| crystal | symmetry | system | theory | remark | heat of formation [eV per atom] | lab value |
|---|---|---|---|---|---|---|
| tetragonal Sc$_5$AlN$_6$ | P4/mmm, #123 | - | PET-OMat-S+D3(BJ) (machine-learned potential) | - | -1.95 | - |
| monoclinic GaInAs$_2$ | C2/m, #12 | - | r²SCAN | - | -0.08 | - |
| orthorhombic FeHf$_2$NbO$_8$ | Cmm2, #35 | - | LDA | - | -3.16 | - |
| trigonal CsRbZrF$_6$ | P-3m1, #164 | P-3m1 order with 100% unlike pairs | PBEsol | - | -3.43 | - |
| trigonal ScInAl$_2$N$_4$ | P3m1, #156 | - | LDA | doubtful: it includes the strain energy of another functional's geometry | -1.29 | - |
| Pb2SSe | Amm2 | - | PBE | doubtful: it includes the strain energy of another functional's geometry | -0.50 | - |
| Ba3YNiO6 | R-3c | - | PBE+U | - | -2.79 | - |
| α-Ga2O3 | R-3c | - | PBE | - | -1.79 | Ga2O3 (C2/m): formation enthalpy = -1080 kJ/mol (298 K) |
| orthorhombic RuCo$_3$Ni$_2$ | Pmmm, #47 | - | MS2 | doubtful: it includes the strain energy of another functional's geometry | 0.05 | - |
| orthorhombic Ta$_2$W$_3$Nb | Cmm2, #35 | - | optB88-vdW | - | -0.02 | - |
| hexagonal LaPd$_2$Al$_3$ | P6/mmm, #191 | - | MACE-MPA-0 (machine-learned potential) | - | -0.84 | - |
| tetragonal GaSc$_4$N$_5$ | I4/m, #87 | - | PET-OMat-S (machine-learned potential) | - | -1.55 | - |
| monoclinic Pt$_2$PdNiSi$_4$ | Pm, #6 | - | PET-OMat-S (machine-learned potential) | - | -0.57 | - |
| A-type Y$_2$O$_3$ | - | - | r²SCAN | doubtful: it includes the strain energy of another functional's geometry | -3.83 | Y2O3 (Ia-3): formation enthalpy = -1906.7 kJ/mol |
| rhombohedral Ga$_5$AlP$_2$As$_4$ | R3, #146 | - | MACE-MPA-0 (machine-learned potential) | - | -0.40 | - |
| monoclinic Hf$_4$CN$_3$ | C2/m, #12 | C2/m order with 46% unlike pairs | PET-OMAD-S (machine-learned potential) | - | -1.76 | - |
| rhombohedral Zr$_4$NbN$_5$ | R-3m, #166 | - | LDA | doubtful: it includes the strain energy of another functional's geometry | -2.01 | - |
| TiMoSe$_3$Te | - | free-standing 2D crystal | PBEsol | - | -0.69 | - |
| tetragonal Sr$_2$SnNbO$_6$ | P4/mmm, #123 | - | LDA | - | -2.88 | - |
| Sr2TiSnO6 | P4/mmm | - | MACE-MPA-0 (machine-learned potential) | - | -2.81 | - |
| monoclinic TiMoGe$_2$Si$_2$ | C2, #5 | - | PBE | - | -0.34 | - |
| trigonal NbMoSe$_3$Te | P3m1, #156 | - | vdW-DF-cx | - | -0.65 | - |
| monoclinic PtNi$_3$GeSi$_3$ | Pm, #6 | - | PBEsol | - | -0.56 | - |
| rhombohedral CsRb$_2$NiF$_6$ | R-3, #148 | - | PBE+U | - | -2.62 | - |